{"formula": "SnBa4Te5", "sg": "Imm2, No. 44", "xc": "DFT (r2SCAN)", "net magnetization [μB per atom]": 0.00}
{"formula": "Zr3Po3I2Cl12", "sg": "P2, No. 3", "xc": "r2SCAN with spin-orbit coupling", "r2SCAN spin splitting at the valence band maximum [meV]": 276, "coefficient of the k-linear term in the valence-band-edge spin splitting calculated with r2SCAN [eV Å]": 2.04, "Rashba contribution to the spin texture at the valence band edge (r2SCAN) [%]": 8, "fraction of the valence-band-edge spin texture along a single axis (r2SCAN) [%]": 100, "r²SCAN-calculated overall uniaxial share of spin polarisation at the valence band edge [%]": 100}
{"formula": "NbRbSe2", "sg": "P6_3/mmc, No. 194", "xc": "hybrid DFT (HSE06)", "calculated minimum direct band gap [eV]": 1.38, "density ρ [g cm⁻³]": 5.89, "decomposition energy (negative if stable) [meV/atom]": 79}
{"formula": "CuLa2CsTeSe3", "sg": "Cmcm, No. 63", "xc": "DFT (r2SCAN)", "V/N [Å3/atom]": 32.2}
{"formula": "α-strontium phosphate", "xc": "DFT (r2SCAN)", "high-frequency dielectric constant ε_∞": 2.98}
{"formula": "Zn3Se2Br2", "sg": "Pmc2_1, No. 26", "xc": "derived from a calculation of effective masses (r2SCAN on HSE06+D3's structure, without spin-orbit coupling)", "avg. in-plane m_h* from r2SCAN [m_0]": 0.46}
{"formula": "antifluorite rubidium oxide", "xc": "r2SCAN+rVV10", "density ρ [g cm⁻³]": 4.14, "decomposition energy (negative if stable) [meV/atom]": -153, "atomisation energy per atom [eV/atom]": 2.63, "lab value": "density 4 g/cm³ (cubic, 298 K), cohesive energy 2.58 eV per atom (heats of formation)"}
{"formula": "Pb5Ba3S8", "sg": "R3m, No. 160", "xc": "DFT (r2SCAN)", "V/N [Å3/atom]": 29.4}
{"formula": "Zn6SiO8", "sg": "P-42m, No. 111", "xc": "hybrid DFT (HSE06)", "V/N [Å3/atom]": 12.1}
{"formula": "GaTbLi2", "sg": "Fm-3m, No. 225", "case": "temperature: 300, doping: 20", "xc": "a constant relaxation time in r2SCAN with spin-orbit coupling", "Seebeck coefficient at room temperature and an electron concentration of 10²⁰ cm⁻³ in the constant relaxation time approximation [μV K⁻¹]": -17, "p-type Seebeck coefficient S (CRTA, p = 10²⁰ cm⁻³, T = 300 K) [μV K⁻¹]": -19}
{"formula": "KBr2Cl", "sg": "C2/m, No. 12", "xc": "r2SCAN+rVV10", "V/N [Å3/atom]": 33.9}
{"formula": "Ti3C2As", "sg": "P63/mmc", "xc": "DFT (r2SCAN)", "density ρ [g cm⁻³]": 5.51, "decomposition energy (negative if stable) [meV/atom]": -5, "atomisation energy per atom [eV/atom]": 6.37, "electronic DOS g(E_F) [per eV per atom]": 0.57}